{"compound": "alpha-Al2O3", "space_group": "R-3c", "system": "interstitial Au, charge 0, spin 1/2, about C1 symmetry, nucleus: O with 3 Al at 1.82 to 1.95 Å and 1 Au at 2.23 Å, 2.23 Å from the atom with the most spin", "method": "r2SCAN on HSE06 geometries", "remark": "this charge is never the stable one; in a test radical the isotropic part was over 25% off the all-electron value", "isotropic ¹⁷O hyperfine coupling a [MHz]": -104, "axial ¹⁷O hyperfine coupling b (A∥ = a + 2b) [MHz]": -24.7}